Calculated properties

We ran r²SCAN+rVV10 on a polar o-phase (Pca21) HfO2 (101) film with 8 layers of metal ions and vacuum on both sides (36 Å² surface cell with 1 O chemisorbed on each side in a peroxide configuration, polar along [001]) (remark: not checked against measurements; includes the effect of the field from its faces' net charge; it may have no barrier to the lower form; only metastable) and found that its half the slab's total excess 2D stress along the 5.01 Å lattice vector (tensile positive) is -3.65 N/m, its half the slab's total excess 2D stress perpendicular to the 5.01 Å lattice vector (tensile positive) is 3.48 N/m and its magnitude of the excess stress σ_xy per face (x along the 5.01 Å cell edge) is 0.11 N/m.